Computed values

Q: What does r²SCAN+rVV10 give for the reaction H2O → OH* + H* (dissociative adsorption) on clean InP(110) (1.47 nm² supercell)?
A: The length of the new H-P bond in the product is 1.42 Å and the length of the new O-In bond in the product is 2.19 Å.